Computed values

Neutral antisite Ag on the In sublattice ($\mathrm{Ag_{In}}$) (10-fold site) in monoclinic SrAg$_4$In$_8$ in #12 (26-atom cell, μ$_i$ = μ$_i$(pure element)) was studied in MS0 (remark: doubtful: it includes the strain energy of another functional's geometry), where its formation energy equals -0.27 eV.
Within MACE-MPA-0+D3(BJ) (machine-learned potential), a neutral missing Ba atom ($\mathrm{v_{Ba}}$) in monoclinic BaO$_6$Br$_2$ in #15 (36-atom cell, μ$_i$ = μ$_i$(pure element)) is found to have a formation energy of 9.62 eV.
A neutral missing Mo atom ($\mathrm{v_{Mo}}$) in rhombohedral Mo$_3$S$_3$Br in #148 (28-atom cell, μ$_i$ = μ$_i$(pure element)) was studied in HSE06 (remark: doubtful: it includes the strain energy of another functional's geometry), where its formation energy equals 2.28 eV.
Within MACE-MPA-0 (machine-learned potential), a neutral Pd vacancy (site 2 of 5) in HfPd14Ag in P4/mmm (32-atom cell, from the pure elements) is found to have a formation energy of 1.01 eV.
Within AM05, a neutral missing Al atom ($\mathrm{v_{Al}}$) in hexagonal Ti$_4$AlSnC$_2$ in #187 (32-atom cell, μ$_i$ = μ$_i$(pure element)) (remark: doubtful: it includes the strain energy of another functional's geometry) is found to have a formation energy of 3.06 eV.
Within N12, a neutral missing C atom ($\mathrm{v_{C}}$) in hexagonal RbAmCO$_5$ in #194 (48-atom cell, μ$_i$ = μ$_i$(pure element)) (remark: doubtful: it includes the strain energy of another functional's geometry) is found to have a formation energy of 6.65 eV.
The neutral Ge self-interstitial ($\mathrm{Ge_{i}}$) in tetragonal CaRh$_2$Ge$_2$ in #139 (25-atom cell, μ$_i$ = μ$_i$(pure element)) was studied in r²SCAN, where its formation energy equals 3.83 eV.
A neutral Zn vacancy (site 1 of 2) in BaZn2Al in R3m (32-atom cell, from the pure elements) was studied in WC (remark: doubtful: it includes the strain energy of another functional's geometry), where its formation energy equals 0.88 eV.
A neutral missing Si atom ($\mathrm{v_{Si}}$) (site 1 of 3) in monoclinic TiRu$_6$Si$_5$ in #12 (36-atom cell, μ$_i$ = μ$_i$(pure element)) was studied in r²SCAN (remark: doubtful), where its formation energy equals 1.32 eV.
A neutral missing Pt atom ($\mathrm{v_{Pt}}$) in hexagonal CaPt$_3$Al$_2$ in #191 (36-atom cell, μ$_i$ = μ$_i$(pure element)) was studied in r2SCAN+SOC (remark: doubtful: it includes the strain energy of another functional's geometry), where its formation energy equals 2.51 eV.
A neutral missing La atom ($\mathrm{v_{La}}$) in tetragonal CaLa$_2$CoBi in #123 (30-atom cell, μ$_i$ = μ$_i$(pure element)) was studied in HSE06 (remark: doubtful: it includes the strain energy of another functional's geometry), where its formation energy equals 1.66 eV.
Within LDA, a neutral missing Al atom ($\mathrm{v_{Al}}$) (11-fold site) in tetragonal HfCoAl$_5$ in #123 (28-atom cell, μ$_i$ = μ$_i$(pure element)) is found to have a formation energy of 2.02 eV.